DFT results

ReIr4Be4Si in R3m, No. 160
functional: r²SCAN
volume: 11.3 A^3/atom

NaBaP in F-43m, No. 216
functional: r²SCAN+rVV10
calculated band gap: 1.52 eV

YOs2Ga3 in Cmmm, No. 65
functional: r²SCAN
formation enthalpy: -0.28 eV per atom

ordered Cs0.6Na0.4Cl in P-4m2, No. 115
functional: r²SCAN+rVV10
mass density: 3.24 g/cm^3
atomization energy per atom: 3.32 eV per atom

Tm3O3(BO3) in P2_1/m, No. 11
functional: PBE
mass density: 8.25 g/cm^3
formation energy ΔEcp relative to the most competing phases: 40 meV per atom

TaWTe4 in Pmn2_1, No. 31
functional: r²SCAN+rVV10
mass density: 9.28 g/cm^3
formation energy ΔEcp relative to the most competing phases: 9 meV per atom
atomization energy per atom: 4.72 eV per atom
total density of states (TDOS) at EF: 0.38 per eV per atom

Ge(SeO3)2 in P2_1/c, No. 14
functional: r²SCAN
formation enthalpy: -1.12 eV per atom

RbAg2SbS4 in I-42m, No. 121
functional: HSE06
calculated minimum direct energy gap: 2.35 eV

LiMnTiO4 in Imma, No. 74
functional: r²SCAN
magnetization M: 0.00 Bohr magnetons per atom

Bi2ScGaO6 in R3, No. 146
functional: HSE06
calculated minimum direct energy gap: 4.20 eV

Mn2SnSe4 in Cmmm
functional: r²SCAN
maximum on-site magnetic moment: 4.38 μ_B
μ0M: 0.00 T
energy gain of the FM state over the most stable alternative spin configuration: -68 meV per magnetic atom

BaYFe3O7 in P312, No. 149
functional: r²SCAN
mass density: 4.83 g/cm^3
atomization energy per atom: 5.74 eV per atom